First-principles data

Compound & Case & Method & Remark & Result \\
\hline
pristine W(110) compared with an amorphous Si3N4 surface carrying 4.3 NH2 and 4.3 NH groups per nm² & initial uptake of HfCl4 after the inhibitor benzaldehyde (100 Pa; a layer with a one-molecule gap in each cell wherever it stays), p_precursor = 10 Pa & transition-state theory on r2SCAN+rVV10 (no better than guessing on published processes) & this method missed its lab check on sticking probabilities; first steps on ideal surfaces, not a film's selectivity; one patch of a glass that a learned potential made; the slab has a lower form; this approach missed its lab check on selectivity; uptake on Si3N4 may be too high; uptake on W(110) may be too high & decadic logarithm of the uptake rate ratio r(W(110))/r(Si3N4) at 150 °C 0.0; decadic logarithm of the uptake rate ratio r(W(110))/r(Si3N4) at 250 °C 0.0; decadic logarithm of the uptake rate ratio r(W(110))/r(Si3N4) at 350 °C 0.0 \\
isolated neutral Al–Fe atom pair & spin-polarized (unrestricted), lowest state found & scalar-relativistic r2SCAN & - & net unpaired electron count at an internuclear distance of 0.15 Å 1; net unpaired electron count at an internuclear distance of 0.2 Å 1; net unpaired electron count at an internuclear distance of 0.25 Å 1; net unpaired electron count at an internuclear distance of 0.3 Å 1; net unpaired electron count at an internuclear distance of 0.35 Å 1; net unpaired electron count at an internuclear distance of 0.4 Å 1 \\
a-InGaO (In:Ga = 2:1) & In atom (neighbours O at 2.06, 2.07, 2.15, 2.21 and 2.38 Å; nearest metal In at 3.19 Å; 2.61 Å from the defect) at an O vacancy (charge +2; the missing O was bonded to 3 In and 1 Ga; nearest metals Ga at 2.1 Å, In at 2.2 Å, In at 2.6 Å, In at 2.6 Å and Ga at 3.3 Å) & r²SCAN & not checked against measurements; a learned potential made the glass; without the cell's charged background, about 0.2 eV higher per unit of positive charge; with the core hole its sign may differ & initial-state In 1s core-level shift (CLS) from the mean In binding energy in the defect-free film 0.82 eV; defect-induced initial-state shift in the In 1s binding energy of the same atom 0.55 eV \\
isolated neutral Rb–In atom pair & lowest-lying state found, measured from the free-atom dissociation limit & scalar-relativistic r2SCAN & not checked against measurements & interatomic potential at 0.3 Å 10743.3 eV; interatomic potential at 0.35 Å 7332.9 eV; interatomic potential at 0.4 Å 5159.6 eV; interatomic potential at 0.45 Å 3637.7 eV; interatomic potential at 0.5 Å 2646.0 eV; interatomic potential at 0.6 Å 1514.8 eV \\
the gas-phase dissociative electron attachment e⁻ + CHF2Cl → CHF2⁻ + Cl & - & B2GP-PLYP-D3(BJ)//ωB97X-D3(BJ) & not checked against measurements & thermodynamic energy threshold E_thr at 0 K 2.93 eV \\
gas-phase dissociative ionization e⁻ + GaF3(NHMe2) → GaF3 + HNMe2⁺ + 2 e⁻ & - & r2SCAN-D4//ωB97X-D3(BJ) & not checked against measurements & thermodynamic energy threshold E_thr at 0 K 9.81 eV \\
Si-terminated MnP-type NiSi(100) with a flat, clean surface & cut with its top layer 0.73 Å above the next (Si) layer, primitive surface cell & r²SCAN & - & top interlayer relaxation Δd_12 (negative = contraction) -45.5 % \\
gaseous GeH(OMe)3⁻ & doublet, anion of: trimethoxygermane & ωB97X-D3(BJ) & the ion is at best metastable & centre-to-ligand Ge–H distance 1.568 Å; shortest center-to-ligand Ge-O distance 1.846 Å; longest centre–ligand distance r_max(Ge–O) 1.941 Å; smallest H–Ge–O valence angle 91 °; widest angle at germanium between Ge–H and Ge–O bonds 106 °; smallest angle subtended at germanium by two bonded oxygen atoms 94 ° \\